HgCd4O5 (space group C2/m, monoclinic), electrons
functional: r²SCAN + SOC
remark: The undoped crystal's own electrons and holes change the coefficient by 10 μV/K or more up to 10²⁰ per cm³ at 300 K, up to 10²⁰ at 600 K and up to 10²⁰ at 900 K, and the second set's often at heavier doping and lower temperature too. Those values, of which some even have their sign reversed, hang on the overlap, and on giving electrons and holes the same relaxation time. r2SCAN can close a real gap
highest power factor over relaxation time (300 K): 0.56 ×10¹⁰ W/(m K² s)
highest power factor over relaxation time (600 K): 2.1 ×10¹⁰ W/(m K² s)
highest power factor over relaxation time (900 K): 4.3 ×10¹⁰ W/(m K² s)

PdPS (space group Pbcn), electrons
functional: HSE06 + SOC
highest power factor over relaxation time (300 K): 17 ×10¹⁰ W/(m K² s)
highest power factor over relaxation time (600 K): 35 ×10¹⁰ W/(m K² s)
highest power factor over relaxation time (900 K): 54 ×10¹⁰ W/(m K² s)

Ag2HgSnTe3S (space group Cm), holes
functional: HSE06 + SOC
highest power factor over relaxation time (with a coefficient of at least 100 microvolt per K, 300 K): 4.1 ×10¹⁰ W/(m K² s)
highest power factor over relaxation time (with a coefficient of at least 100 microvolt per K, 600 K): 32 ×10¹⁰ W/(m K² s)

MgHgSn2P4 (space group I-4, tetragonal), holes
functional: HSE06 + SOC
highest power factor over relaxation time (300 K): 13 ×10¹⁰ W/(m K² s)
highest power factor over relaxation time (600 K): 42 ×10¹⁰ W/(m K² s)
highest power factor over relaxation time (900 K): 72 ×10¹⁰ W/(m K² s)